With GGA-PBE, we obtain for CsNaF2 (space group R-3m) an electron effective mass of 0.44 m_0.
With LDA, we obtain for orthorhombic Ag₅CuIn₂ (space group #25) (+1.8% shear strain between [100] and [001]) a density of states within about 0.2 eV of the Fermi energy of 0.331 states/eV per atom.
With GGA-PBE, we obtain for trigonal Au₂In₆Sn (space group #164) (remark: doubtful: it includes the strain energy of another functional's geometry) a ΔEf of -0.13 eV atom⁻¹.
With LDA, we obtain for Sn2GeSi (space group P-4m2) (at 4.5 GPa) a V/N of 24.9 Å^3/atom.
With GGA-PBEsol, we obtain for tetragonal HfO₈Ti₂V (space group #115) (+3.6% biaxial strain in the (001) plane, other dimensions held) a magnetization M of 0.08 μB/atom.
Calculations on trigonal ordered In₀.₅Ga₀.₅Sb (space group #156) (+1% biaxial strain in the (0001) plane) with GGA-PBEsol yield a perpendicular strain ε⊥ along the (0001) normal of -0.502 %.
With GGA-PBE, we obtain for FePt9 (space group P-6m2) a ΔEf of -0.01 eV atom⁻¹.
With GGA-PBE, we obtain for tetragonal CoO₄Y₂ (space group #139) a magnetization M of 0.21 μB/atom.
Calculations on monoclinic In₂S₃Sb₂Te₃ (space group #8) with PBE+D3(BJ) yield a ΔEf of -0.32 eV atom⁻¹.
Calculations on orthorhombic CoGa₄Th (space group #63) (-4.5% uniaxial strain along [001]) with GGA-PBEsol yield a total energy per atom referenced to zero strain of 13.38 meV/atom and an applied uniaxial stress (σ > 0 for tension) of -5.819 GPa.
Calculations on α-C₂SiTi₃ (+1.5% biaxial strain in the (0001) plane) with GGA-PBE yield a perpendicular strain ε⊥ along the (0001) normal of -0.812 %.
Calculations on trigonal CoMg₅O₆ (space group #156) with rigid-ion Morse (force field) yield an isotropic shear modulus μ (Hill approximation) of 29.37 GPa, a Hill-averaged Young's modulus of 81.27 GPa, a second-order elastic constant C11 of 171.1 GPa, a second-order elastic constant C12 of 114.6 GPa, a second-order elastic constant C13 of 101.8 GPa and a second-order elastic constant C33 of 114.7 GPa.